DFT results

* monoclinic MgVF6 [C2/m, monoclinic]: HSE06 largest spin moment on one atom 0.822 μB
* tetragonal Ta5CoSi2 [P-4m2, tetragonal]: PET-OMat-S (machine-learned potential) energy of formation -0.23 eV per atom
* hexagonal La4PdCuZn2 [P-6m2, hexagonal]: r2SCAN+D3(BJ) bulk modulus 26 GPa
* monoclinic Li2Al2SiS6 [Cc, monoclinic]: PBEsol (remark: doubtful) hole mass (harmonic mean over directions) 0.886 m_e
* CaAl2S4 [I422], +0.8% uniaxial strain along [100]: PET-OMAD-S (machine-learned potential) volume 21.2 Å³ per atom
* tetragonal Ba2Au4CuGe3 [P-4m2, tetragonal]: WC density of states within about 0.2 eV of the Fermi level 0.422 states/eV per atom
* AgAu4PdSn2 [Pm], Pm order with 56% unlike pairs: SevenNet-l3i5 (machine-learned potential) energy of formation -0.10 eV per atom
* trigonal BaMgAg2Nb2O8 [P-3, trigonal]: MACE-MPA-0 (machine-learned potential) volume 15.3 Å³ per atom
* cubic Mn3Ge [Pm-3m, cubic], [001] axis strained uniaxially by +1.5%: PET-OMat-S (machine-learned potential) energy relative to the unstrained cell 0.843 meV/atom, uniaxial stress, positive in tension 1.479 GPa
* monoclinic RbUO3Cl [P21/m, monoclinic], [100] axis strained uniaxially by +3%: PBEsol energy relative to the unstrained cell 2.385 meV/atom, uniaxial stress, positive in tension 1.193 GPa
* monoclinic Ca4Zn2As2BiSb [Cm, monoclinic]: PBEsol+D3 (remark: doubtful: it includes the strain energy of another functional's geometry) energy of formation -0.88 eV per atom
* Ni4CuSe8 [F-43m]: r²SCAN (remark: doubtful: the cells may be in different spin or electronic states, so their differences needn't come from the stated change) volume 19.1 Å³ per atom